Calculated properties

According to r2SCAN-L, a neutral Ru-on-Pt antisite defect (RuPt) in tetragonal WRu₂Pt in P4/mmm, No. 123 (32-atom supercell, referenced to the pure elements) (remark: doubtful: it includes the strain energy of another functional's geometry) has a ΔE_f of 0.4 eV.
According to GGA-PBEsol, orthorhombic Cr₂Ir₃Rh₉Pd₂ in Fmm2, No. 42 has a formation enthalpy of -0.1 eV atom⁻¹.
According to DFT-LDA, the (10-10) surface of Zr3Co2PdAl3 in P-62m (12.0 Å film) (remark: doubtful: it includes the strain energy of another functional's geometry) has a surface energy γ of 2.4 J m-2.
At the r²SCAN level, monoclinic Y₂AlCoIr₂ in C2/m, No. 12 shows a formation enthalpy of -0.8 eV atom⁻¹.
At the HSE level, neutral interstitial N (Nᵢ) in monoclinic Zr₄BN₂ in P2₁/m, No. 11 (28-atom simulation cell) shows an average DOS within approximately ±0.4 eV of the Fermi level of 0.275 states/eV per atom.
At the GGA-PBEsol level, a (110) slab of tetragonal Ti₅WMn₄ in P4/mmm, No. 123 (4.2 Å thick film) shows an average DOS within approximately ±0.2 eV of the Fermi level of 1.251 states/eV per atom, a spin polarization near the Fermi level of -10.46 % and a maximum site-projected spin moment of 1.397 Bohr magnetons.
At the HSE level, a (100) slab of tetragonal Ir₈Co in I4/mmm, No. 139 (8.0 Å thick film) shows a calculated band-gap energy of 0.0 eV.
At the r2SCAN+D3(BJ)-ATM level, the (110) surface of MgO2 in Pa-3 (6.8 Å film) shows a surface energy γ of 2.1 J m-2.
According to SevenNet-l3i5 (machine-learned potential), cubic Sc₆MgZnO₂ in Fm-3m, No. 225 has a mean atomic volume of 17 Å^3/atom.
At the optB86b-vdW level, trigonal GeTe in P3m1, No. 156 shows a calculated band-gap energy of 0.0 eV. As measured, GeTe (R3m) has an optical gap of 0.5 eV.
At the GGA-PBEsol level, Ga substituting for Ge (site 3 of 7) in Sn7Ge7Si2 in P3m1 (1 in 21) shows a calculated energy of the lowest unoccupied state relative to the highest occupied state of 0.000 eV.
According to r²SCAN, a neutral N monovacancy (VN) (site 1 of 4) in orthorhombic Sc₃InN₄ in Cmmm, No. 65 (32-atom simulation cell) has an average outward relaxation of the first-neighbor shell around the defect of 0.052 Å and a max. displacement of host atoms of 0.142 Å.